Calculated properties

1. Zr₂CSn MAX phase (P6₃/mmc), v_C⁰, 32-atom supercell, elemental reference states: PBEsol defect formation enthalpy ΔHf 3.14 eV